DFT results

- N vacancy with added O near the SiO₂/GaN(11̄00) interface, 0.5 Å deep in GaN, measured from interface 1: HSE06 (remark: one site in one model; not checked against measurements) binding energy of O relative to a free O atom (positive if bound), charge state -1 before and after binding 7.31 eV, O removal energy referenced to the free atom at EF = Ev + Eg of GaN (positive if bound) 7.31 eV
- beta-Ga2O3 (space group C2/m), Fe on Ga's site next to Mg on Ga's site, charge 0, spin 2, on the Ga site with 6 O at a mean 2.00 Å and the Ga site with 6 O at a mean 2.00 Å, about C1 symmetry, nucleus: Fe with 6 O at 1.79 to 2.10 Å, part of the defect and with the most spin: PBEsol on HSE06 geometries Voronoi atomic spin population ρ 3.193 electrons
- CF₄/Cu(100), clean surface, undissociated, 0.99 molecules/nm²: r²SCAN+rVV10 minimum nonbonded F(ads)···Cu(surf) distance 3.13 Å, largest-magnitude change in C-F bond length on adsorption (signed) 0.002 Å
- clean Ti(0001), ordered monolayer of the amine C4H11N (R-NH2 → RNH2*, R = butyl), surface density 3.85 molecules per nm², 2 in each cell: r²SCAN+rVV10 on rev-vdW-DF2 geometries (remark: this kind of calculation missed its lab check; r2SCAN+rVV10's magnetism here may be an artefact; such changes were mostly too negative; without spin, though the layer may be magnetic) work function difference (coated minus uncoated) -2.61 eV